DFT results

Crystal & Symmetry & Case & Functional & Quadrupole coupling constant e²qQ/h of ⁷⁵As [MHz] & Voronoi atomic spin population ρ [electrons] \\
\hline
zinc-blende GaAs & F-43m & Mn on Ga's site, charge -1, spin 5/2, about Td symmetry, nucleus: As with 4 Ga at 2.45 to 2.46 Å, 10.13 Å from the atom with the most spin, mean of 12 alike & r²SCAN on HSE06 geometries & -3.27 & 0.002 \\